Simulation summary

[r²SCAN+rVV10] cluster of 4 Ti atoms on Cu(111), unreacted with the surface (remark: this method missed its lab check): energy of the heaped or upright form less the flat-lying form = 0.90 eV
[transition-state theory on ωB97M-V//r²SCAN+rVV10] NH2/NH-terminated amorphous Si3N4 (4.3 NH2/nm², 4.3 NH/nm²), reaction N-H* + HfCp(OMe)3 → N-Hf(C5H5)(OMe)2* + MeOH (HfCp(OMe)3 = (cyclopentadienyl)trimethoxohafnium) at a full inhibitor layer of acetic acid (bound by AcOH + NH2* → C2H3O2* + NH3; 4.3 per nm²), 1.16 nm² cell, gas at 10 Pa (remark: not checked against measurements; its edge-sharing tetrahedra may be unusually reactive; one patch of a glass that a learned potential made; the slab has a lower form; with estimated vibrations): log10 of the site-normalised net rate (s⁻¹) at 150 °C, parallel reactions not considered = -12.4, log10 of the site-normalised net rate (s⁻¹) at 250 °C, parallel reactions not considered = -11.4, log10 of the site-normalised net rate (s⁻¹) at 350 °C, parallel reactions not considered = -10.7